Computed values

| compound | space group | system | method | remark | result |
|---|---|---|---|---|---|
| Ti2TaPd3Si2Ge | Pm | - | r2SCAN | - | average distance d_avg from Ge to the 9 nearest atoms 2.645 Å; average distance d_avg from Si to the 9 nearest atoms 2.576 Å |
| Mg5Zn | P2/m, no. 10 | Li_Zn center, 1 in 4 | PBEsol | - | lattice parameter a 5.372 Å; b lattice parameter 3.173 Å; cell parameter along the c axis 14.75 Å; average bond length at the dopant site (12 nearest neighbors) 3.041 Å; change in cell volume per atom 0.753 % |
| Ni2ZnGa | - | (110) film, about 8 Å thick, with Si for the outermost Ga | PBEsol | - | near-Fermi-level density of states (DOS, window half-width ≈ 0.2 eV) 0.616 states/eV per atom |
| SiC | P63/mmc, no. 194 | - | PBE | - | near-Fermi-level density of states (DOS, window half-width ≈ 0.2 eV) 0.112 states/eV per atom |
| Mo3CrN4 (10-10) surface | P-3m1, no. 164 | 4.9 Å film | PBE | doubtful | γ_surf 1.46 J/m^2 |
| SrSn3 | Pm-3m | - | PBE | - | heat of formation -0.39 eV per atom |
| BiInSe2Te | R3m, no. 160 | 2D sheet, 2 layers | r2SCAN+D4 | doubtful | electron affinity χ 4.98 eV |
| NbS2 | - | V_Nb^0 center in a sheet, 36-atom cell | PBEsol | - | vacuum work function 6.11 eV |
| ordered GaAl0.5In0.5AsBi | Pm, no. 6 | - | PET-MAD-S 1.6 (machine-learned potential) | - | heat of formation -0.22 eV per atom |
| FeB-type TiSi (001) surface | - | 7.4 Å film | PBEsol | - | γ_surf 2.70 J/m^2 |
| Y2InN3 | Immm, no. 71 | - | LDA | - | theoretical widest band gap in the vicinity of the Fermi level 1.189 eV; theoretical energy separation between the highest filled and lowest empty states 1.189 eV |
| NbWS4 | P-6m2, no. 187 | - | GFN1-xTB (tight binding) | - | near-Fermi-level density of states (DOS, window half-width ≈ 0.4 eV) 0.494 states/eV per atom |
| Ag3W | Fm-3m, no. 225 | - | SevenNet-0 (machine-learned potential) | - | heat of formation 0.82 eV per atom |
| ordered ZnS0.6Se0.2Te0.2 | Imm2, no. 44 | - | PBEsol | - | theoretical electronic band gap 1.08 eV |
| Sn3Se5S | R3, no. 146 | 2D sheet, 2 layers | PBE+D3(BJ) | - | cleaving energy 0.36 J/m^2 |
| Ga2AlAs2Sb (100) surface | Pmn21, no. 31 | 8.2 Å film | PBE | - | electron affinity χ 4.04 eV |